Calculated properties

crystal  space group  theory  result
ZnMnGa4S8  P-4  r2SCAN  electrons per atom (filled shells, Ga 4p) 1.7; electrons per atom (filled shells, S 3p) 4.7; band centre from the valence band top (filled shells, S 3p) -2.51 eV
C14H8N6O2  P21/c  r2SCAN+rVV10  electrons per atom (filled shells, N 2p) 3.2; band centre from the valence band top (filled shells, N 2p) -3.92 eV
CaNiGa2  Cmcm  r2SCAN  electrons per atom (filled shells, Ni 3d) 8.9; band centre from the Fermi level (filled shells, Ni 3d) -1.93 eV; electrons per atom (filled shells, Ga 4s) 1.3; band centre from the Fermi level (filled shells, Ga 4s) -6.42 eV; electrons per atom (filled shells, Ga 4p) 2.5; band centre from the Fermi level (filled shells, Ga 4p) -2.88 eV
Ca10Bi4O3  I4/mmm  r2SCAN+rVV10  electrons per atom (filled shells, Bi 6s) 1.8; band centre from the Fermi level (filled shells, Bi 6s) -12.05 eV; electrons per atom (filled shells, Bi 6p) 4.9; band centre from the Fermi level (filled shells, Bi 6p) -3.55 eV; electrons per atom (filled shells, O 2p) 5.4; band centre from the Fermi level (filled shells, O 2p) -6.01 eV
Ba2PrRuO6  Fm-3m  r2SCAN  electrons per atom (filled shells, O 2p) 5.0; band centre from the valence band top (filled shells, O 2p) -2.44 eV
Tl2CaSnO6  R3  r2SCAN  electrons per atom (filled shells, Tl 6s) 0.8; band centre from the valence band top (filled shells, Tl 6s) -4.96 eV; electrons per atom (filled shells, Tl 6p) 0.7; band centre from the valence band top (filled shells, Tl 6p) -2.37 eV; electrons per atom (filled shells, Sn 5s) 0.6; band centre from the valence band top (filled shells, Sn 5s) -5.62 eV
La3Pd4Si2  C2/m  r2SCAN  electrons per atom (filled shells, Si 3p) 2.9; band centre from the Fermi level (filled shells, Si 3p) -2.44 eV
La2Au3As3  P63/mcm  r2SCAN+rVV10  electrons per atom (filled shells, La 5d) 2.0; band centre from the Fermi level (filled shells, La 5d) -3.55 eV; electrons per atom (filled shells, La 4f) 0.2; band centre from the Fermi level (filled shells, La 4f) -2.39 eV; electrons per atom (filled shells, Au 5d) 9.6; band centre from the Fermi level (filled shells, Au 5d) -5.24 eV
YMg2Cu2  I4/mmm  r2SCAN  electrons per atom (filled shells, Y 4d) 2.3; band centre from the Fermi level (filled shells, Y 4d) -1.88 eV; electrons per atom (filled shells, Cu 3d) 9.8; band centre from the Fermi level (filled shells, Cu 3d) -3.16 eV
Na4LaCe3S8  R-3m  r2SCAN  electrons per atom (filled shells, S 3p) 4.8; band centre from the valence band top (filled shells, S 3p) -3.09 eV
KOH·4H2O  P21/c  r2SCAN+rVV10  electrons per atom (filled shells, K 3p) 6.0; band centre from the valence band top (filled shells, K 3p) -10.74 eV; electrons per atom (filled shells, O 2p) 5.1; band centre from the valence band top (filled shells, O 2p) -2.69 eV; electrons per atom (filled shells, H 1s) 0.4; band centre from the valence band top (filled shells, H 1s) -5.99 eV
Ba2LaCu4O8  Cmmm  r2SCAN  electrons per atom (filled shells, Cu 3d) 9.2; band centre from the Fermi level (filled shells, Cu 3d) -2.81 eV; electrons per atom (filled shells, O 2p) 5.1; band centre from the Fermi level (filled shells, O 2p) -2.97 eV
Ca2CoPoO6  P21/c  r2SCAN+U  electrons per atom (filled shells, Co 3d) 7.1; band centre from the valence band top (filled shells, Co 3d) -2.67 eV; electrons per atom (filled shells, Po 6p) 1.3; band centre from the valence band top (filled shells, Po 6p) -5.35 eV; electrons per atom (filled shells, O 2p) 5.2; band centre from the valence band top (filled shells, O 2p) -2.58 eV
La2MgAu4Al3  P-4m2  r2SCAN  electrons per atom (filled shells, Al 3p) 2.5; band centre from the Fermi level (filled shells, Al 3p) -2.76 eV
InSn3Se4  P4/mmm  r2SCAN+rVV10  electrons per atom (filled shells, Se 4p) 4.5; band centre from the Fermi level (filled shells, Se 4p) -3.58 eV
MgCrF4  C2/c  r2SCAN+U  electrons per atom (filled shells, Cr 3d) 4.3; band centre from the valence band top (filled shells, Cr 3d) -1.24 eV; electrons per atom (filled shells, F 2p) 5.8; band centre from the valence band top (filled shells, F 2p) -5.66 eV
SrLaPd4Si4  P4/mmm  r2SCAN  electrons per atom (filled shells, La 5d) 2.2; band centre from the Fermi level (filled shells, La 5d) -2.58 eV; electrons per atom (filled shells, La 4f) 0.2; band centre from the Fermi level (filled shells, La 4f) -2.42 eV; electrons per atom (filled shells, Pd 4d) 9.3; band centre from the Fermi level (filled shells, Pd 4d) -3.72 eV
metavariscite-type InPO4·2H2O  -  r2SCAN  electrons per atom (filled shells, P 3p) 1.0; band centre from the valence band top (filled shells, P 3p) -4.51 eV; electrons per atom (filled shells, O 2p) 5.0; band centre from the valence band top (filled shells, O 2p) -2.69 eV
CaNiAl3  Pnma  r2SCAN  electrons per atom (filled shells, Ni 3d) 8.9; band centre from the Fermi level (filled shells, Ni 3d) -2.35 eV; electrons per atom (filled shells, Al 3p) 2.4; band centre from the Fermi level (filled shells, Al 3p) -3.08 eV
BaRu2Ge2B  P4/mmm  r2SCAN  electrons per atom (filled shells, Ba 5p) 5.9; band centre from the Fermi level (filled shells, Ba 5p) -13.80 eV; electrons per atom (filled shells, Ru 4d) 7.4; band centre from the Fermi level (filled shells, Ru 4d) -3.12 eV; electrons per atom (filled shells, Ge 4s) 1.5; band centre from the Fermi level (filled shells, Ge 4s) -8.83 eV
YCuIn  P63/mmc  r2SCAN  electrons per atom (filled shells, In 5p) 2.7; band centre from the Fermi level (filled shells, In 5p) -2.04 eV
TiVW2  Immm  r2SCAN  electrons per atom (filled shells, Ti 3d) 2.9; band centre from the Fermi level (filled shells, Ti 3d) -1.66 eV; electrons per atom (filled shells, V 3d) 3.9; band centre from the Fermi level (filled shells, V 3d) -1.51 eV; electrons per atom (filled shells, W 5d) 5.1; band centre from the Fermi level (filled shells, W 5d) -2.34 eV
AcMnTeO6  Cc  r2SCAN+U  electrons per atom (filled shells, Te 5s) 0.7; band centre from the valence band top (filled shells, Te 5s) -10.21 eV; electrons per atom (filled shells, Te 5p) 1.2; band centre from the valence band top (filled shells, Te 5p) -6.47 eV; electrons per atom (filled shells, O 2p) 4.9; band centre from the valence band top (filled shells, O 2p) -3.59 eV
Y2Fe6Ge3  P-62m  r2SCAN  electrons per atom (filled shells, Y 4d) 2.3; band centre from the Fermi level (filled shells, Y 4d) -2.51 eV; electrons per atom (filled shells, Fe 3d) 6.7; band centre from the Fermi level (filled shells, Fe 3d) -2.55 eV; electrons per atom (filled shells, Ge 4s) 1.4; band centre from the Fermi level (filled shells, Ge 4s) -9.11 eV